DFT results

compound & system & functional & remark & log₁₀ of the uptake rate on bare Si relative to that on SiOCH (T = 400 °C) & log₁₀ of the uptake rate on bare Si relative to that on SiOCH (T = 500 °C) & log₁₀ of the uptake rate on bare Si relative to that on SiOCH (T = 600 °C) \\
\hline
bare Si(100), with buckled dimers (p(2×2)) versus methylated amorphous SiO2 (a model of SiOCH), with 2.8 Si-CH3 and 1.4 OH per nm² & initial uptake of PCl3 with no inhibitor, precursor at 10 Pa & transition-state theory on HSE06-D3(BJ)//r2SCAN+rVV10 (no better than guessing on published processes) & r2SCAN+rVV10 missed its lab check on sticking probabilities; first steps on ideal surfaces, not a film's selectivity; one patch of a glass that a learned potential made; the slab may have a lower form; this approach missed its lab check on selectivity; uptake on bare Si may be too high & 12.0 & 11.0 & 10.2 \\